Computed values

| Formula | Symmetry | System | Method | Remark | Energy of substitution [eV] |
|---|---|---|---|---|---|
| As1 Fr1 K2 | Fm-3m | cesium replacing potassium, on 1 of 16 sublattice sites | HSE | - | 0.2 |
| Ni2Si (dinickel silicide) | P-62m | indium replacing silicon (11-fold site), on 1 of 9 sublattice sites | vdW-DF-cx | doubtful: it includes the strain energy of another functional's geometry | 2.0 |
| CeSb | Fm-3m | Pb substituting for Sb, 1 in 16 | rMS-RPBEl | doubtful: it includes the strain energy of another functional's geometry | 1.5 |
| BaW4O12 | Im-3m | Sn substituting for W, 1 in 8 | rev-vdW-DF2 | doubtful: it includes the strain energy of another functional's geometry | 2.8 |
| Ge2SiN4 | R3m | B substituting for Si (4-fold site), 1 in 4 | LDA | doubtful: it includes the strain energy of another functional's geometry | 3.8 |
| Bi3 S3 Sb1 Te3 | Cm | phosphorus replacing sulfur (next to 3 Bi), on 1 of 9 sublattice sites | rev-vdW-DF2 | doubtful: it includes the strain energy of another functional's geometry | 1.6 |
| Bi1 S3 Sc1 | P2_1/m | antimony replacing sulfur (next to 3 Bi), on 1 of 24 sublattice sites | r²SCAN | - | 1.8 |
| Ca1 Ga2 Mg1 | Fm-3m | zinc replacing magnesium, on 1 of 8 sublattice sites | LDA | doubtful: it includes the strain energy of another functional's geometry | 0.6 |
| SrRuO3 (SRO) | C222_1 | potassium replacing strontium (10-fold site), on 1 of 8 sublattice sites | vdW-DF | doubtful: it includes the strain energy of another functional's geometry | 3.0 |
| F3 K3 O3 W1 | R3 | barium replacing potassium (site 2 of 3), on 1 of 12 sublattice sites | r2SCAN+D3(BJ)-ATM | - | -0.2 |
| red lead (Pb3O4) | - | molybdenum replacing lead (3-fold site), on 1 of 12 sublattice sites | r²SCAN | doubtful: two programs disagree under PBEsol | -3.1 |
| Mg5 Zn3 | C2/m | tin replacing zinc (next to 8 Mg and 4 Zn), on 1 of 12 sublattice sites | GGA-PBEsol | doubtful | 0.1 |
| Al2 As6 In5 P1 | Imm2 | tin replacing indium (site 2 of 5), on 1 of 10 sublattice sites | SevenNet-l3i5 (machine-learned potential) | - | 0.6 |
| Pt2NiCu9 | P-3m1 | Ga substituting for Pt, 1 in 6 | HSE | - | -0.4 |
| Hf3Ti2C5 | C2/m | Nb substituting for Ti, 1 in 6 | optB88-vdW | doubtful: it includes the strain energy of another functional's geometry | 0.2 |
| Ca3 Ir2 Si4 | C2/m | sodium replacing calcium (8-fold site), on 1 of 9 sublattice sites | r2SCAN+rVV10 | - | 1.4 |
| Ca1 Ni1 O3 | R-3c | sodium replacing calcium, on 1 of 8 sublattice sites | GGA-PBEsol | - | 4.6 |
| Ca1 Cu2 Sr2 | P4/mbm | cadmium replacing calcium, on 1 of 6 sublattice sites | WC | doubtful: it includes the strain energy of another functional's geometry | -0.3 |
| Bi1 Sb3 Y4 | Pm-3m | tellurium replacing bismuth, on 1 of 4 sublattice sites | rMS-RPBEl | doubtful: it includes the strain energy of another functional's geometry | -1.2 |
| Cr1 Ta3 W4 | P4/mmm | molybdenum replacing chromium, on 1 of 4 sublattice sites | AM05 | doubtful: it includes the strain energy of another functional's geometry | -0.4 |
| Al2 Ba2 Ca1 P4 | P-1 | lutetium replacing calcium, on 1 of 4 sublattice sites | N12 | - | -0.6 |
| As5 In8 P3 | P3m1 | mercury replacing indium (site 3 of 8), on 1 of 24 sublattice sites | r²SCAN | - | 1.6 |
| rock-salt HfC | Fm-3m | Pd substituting for Hf, 1 in 16 | optPBE-vdW | - | 5.4 |
| As5 Ga6 P1 | Pm | silicon replacing gallium (site 3 of 6), on 1 of 12 sublattice sites | PET-OMAD-S (machine-learned potential) | - | 0.8 |